DFT results

When C2Ge2Nb3Ti (P3m1) is calculated with DFT (r2SCAN), the lattice constant a is 3.200 Å, the lattice constant c is 12.71 Å, the density is 7.303 g/cm³ and the mean distance to the nearest neighbour is 2.316 Å.

When intermetallic Mg6CuGa2 (P-62m) is calculated with DFT (PBEsol), the density of states within about 0.2 eV of the Fermi level is 0.378 states/eV per atom, the shear modulus (Hill average) is 27.39 GPa, the Young's modulus (Hill average) is 69.78 GPa, the elastic constant C11 is 99.86 GPa, the elastic constant C12 is 29.80 GPa and the elastic constant C13 is 36.67 GPa.

When intermetallic Mn7Pb (Fm-3m) (fixed Mn7Ge cell) is calculated with PBEsol+DMFT, the theoretical band gap is 0.0 eV.

When lanthanum osmium indium boride (LaOs2In2B) (P4/mmm) is calculated with DFT (r2SCAN), the density is 11.17 g/cm³, the mean distance to the nearest neighbour is 2.488 Å, the lattice constant a is 4.320 Å, the lattice constant c is 6.051 Å and the mean distance from the Os site to its 2 nearest neighbours is 2.160 Å.

When intermetallic La4ZnAg2Ga (R-3m) (R-3m atomic arrangement with 100% mixed pairs) is calculated with DFT (r2SCAN), the volume is 27 Å³ per atom.

When gold tin antimonide (AuSnSb) (F-43m) is calculated with sX-LDA, the volume is 25 Å³ per atom.

When AgAl2Cu3Ga2Te8 (C2) is calculated with DFT (PBEsol), the volume is 28 Å³ per atom.

We ran PET-OMAD-S (machine-learned potential) on intermetallic CuInSn (P4mm) and found that its bulk modulus is 57 GPa.

When L12 AuCu3 (Pm-3m) (shear strain of +1.2% between the [001] and [110] directions) is calculated with optB86b-vdW, the density of states within about 0.2 eV of the Fermi level is 0.296 states/eV per atom and the mean Fermi velocity is 8.626 10⁵ m/s.

We ran DFT (r2SCAN) on vanadium tin oxide (V3SnO8) (P2) (+1.5% (100) biaxial strain) and found that its net moment is 0.2 μB per atom.

We ran PET-MAD-S 1.6 (machine-learned potential) on AsAu3S4 (Pmn2_1) and found that its lowest optical phonon at the zone centre (negative if imaginary) is 10.44 cm⁻¹.

When CrCsO8S2 (P-3) is calculated with OFR2, the volume is 15 Å³ per atom.

When V3PbC (Cmcm) is calculated with OFR2, the density of states within about 0.2 eV of the Fermi level is 0.646 states/eV per atom.

When intermetallic Pt5Cu (P-62m) is calculated with SevenNet-l3i5 (machine-learned potential), the volume is 15 Å³ per atom.

We ran PET-MAD-S 1.6+D3(BJ) (machine-learned potential) on RbPbP (P63mc) and found that its shear modulus (Hill average) is 16.40 GPa, its Young's modulus (Hill average) is 40.87 GPa, its elastic constant C11 is 47.02 GPa, its elastic constant C12 is 17.32 GPa, its elastic constant C13 is 17.41 GPa and its elastic constant C33 is 43.56 GPa.

When TaVN (P4/nmm) is calculated with MACE-MPA-0 (machine-learned potential), the volume is 12 Å³ per atom.

We ran RPA@r2SCAN on intermetallic Hf3Fe4Al (R-3m) and found that its energy of formation is -0.3 eV per atom.

We ran DFT (r2SCAN) on magnesium copper indium selenide (Mg2CuInSe4) (P1) (P1 atomic arrangement with 54% mixed pairs) and found that its energy of formation is -1.0 eV per atom.

When intermetallic Zn7Al3 (C2/m) is calculated with DFT (r2SCAN), the volume is 15 Å³ per atom.

We ran hybrid DFT (HSE06) on scandium gallium telluride (Sc5GaTe4) (I4/m) (remark: doubtful: it includes the strain energy of another functional's geometry) and found that its energy of formation is -1.2 eV per atom.

We ran B3LYP on AsBi2Ru6SbTi4 (Cm) (-3% (001) biaxial strain) (remark: doubtful) and found that its theoretical smallest direct gap is 1.048 eV.

We ran DFT (PBEsol) on MnO8Sc2Te (Cmmm) ((110)-layered antiferromagnetic order) and found that its volume is 11 Å³ per atom.

We ran r2SCAN+D3(BJ) on CH4N2Se (P4/nmm) and found that its mean electron mass is 0.76 electron masses.

When intermetallic PtPd2Tl (P4/mmm) (+0.8% (001) biaxial strain) is calculated with DFT (r2SCAN), the strain normal to the (001) plane is -1.210 %.

When nickel telluride (Ni3Te4) (C2/m) is calculated with DFT (r2SCAN), the density is 8.006 g/cm³, the mean distance to the nearest neighbour is 2.607 Å, the lattice constant a is 12.64 Å, the lattice constant b is 3.956 Å, the lattice constant c is 6.713 Å and the β of the conventional cell is 122.0 °.

We ran DFT (r2SCAN) on thallium indium selenide (TlInSe) (C2/m) (+1.5% (001) biaxial strain) and found that its lattice constant a is 13.38 Å, its lattice constant b is 4.304 Å, its lattice constant c is 7.691 Å, its density is 7.171 g/cm³, its mean distance to the nearest neighbour is 2.894 Å and its shortest distance from Tl to its first shell of neighbours is 3.037 Å.

When Ge2HfO8Ti (I-4) (biaxially strained by +1.6% in the (001) plane, cell otherwise fixed) is calculated with rSCAN, the theoretical band gap is 2.8 eV.

We ran DFT (PBEsol) on BaCu2O2 (I41/amd) (+3% uniaxial strain along [001], other dimensions held) and found that its theoretical smallest direct gap is 1.475 eV.

We ran DFT (r2SCAN) on potassium lanthanum hafnium oxide (KLaHf2O6) (Fm-3m) and found that its volume is 14 Å³ per atom.

When Au5Cu4Ge2Sb (P3m1) is calculated with DFT (LDA) (remark: doubtful: it includes the strain energy of another functional's geometry), the energy of formation is 0.1 eV per atom.

We ran hybrid DFT (HSE06) on In4HgS3 (P2/c) and found that its theoretical band gap is 0.0 eV.

When titanium aluminum oxide (TiAlO3) (Pnma) (uniaxial strain ε = +1.5% along [010]) is calculated with DFT (PBEsol), the net moment is 0.2 μB per atom.